Simulation summary

compound & symmetry & system & theory & E_g (r2SCAN starting point of G0W0) [eV] \\
\hline
Ruddlesden-Popper Fe2O6Sr3 & - & start: r²SCAN & DFT (r2SCAN) & 1.85 \\
B2FeInO6 & R-3, no. 148 & start: r²SCAN & DFT (r2SCAN) & 1.85 \\
CoMn2O4 & I41/amd & start: r²SCAN & DFT (r2SCAN) & 0.88 \\
Ca2O8V3 & C2/m, no. 12 & start: r²SCAN & DFT (r2SCAN) & 0.40 \\
ZrVO4 & P2/c & start: r²SCAN & DFT (r2SCAN) & 0.83 \\
NiO2Rb2 & I4/mmm, no. 139 & start: r²SCAN & DFT (r2SCAN) & 2.04 \\